First-principles data

1. α-cristobalite SiO2(101) terminated by 4.9 non-geminal single silanol groups per nm², reaction O-Co(C5H5)* + H2S → O-Co(SH)* + CpH (co-reactant's ligand exchange; following O-H* + CoCp2 → O-Co(C5H5)* + CpH; the grafted Co is bonded to one O and one OH of the surface), 1.63 nm² supercell: transition-state theory on RPBE//r²SCAN+rVV10 (remark: r2SCAN+rVV10 missed its lab check on barriers; a higher saddle may lie on the way; a spin crossing wasn't calculated; its electronic state is in doubt; the products lie above the transition state; the reference surface isn't in its lowest form) common logarithm of the barrier-crossing frequency per free site, in s⁻¹, from the gas at 1 Torr and 100 °C 1.1, common logarithm of the barrier-crossing frequency per free site, in s⁻¹, from the gas at 1 Torr and 200 °C 1.1, common logarithm of the barrier-crossing frequency per free site, in s⁻¹, from the gas at 1 Torr and 300 °C 1.2, common logarithm of the barrier-crossing frequency per free site, in s⁻¹, from the gas at 1 Torr and 400 °C 1.2